Computed values

CdEuGeS<sub>4</sub> (Ama2, no. 40) was studied in optB88-vdW (remark: in its own antiferromagnetic order), where its magnetic moment equals 0.0 μB per atom.
Within BEEF-vdW, Ni2ZrAl (Fm-3m) is found to have a magnetic moment of 0.0 μB per atom.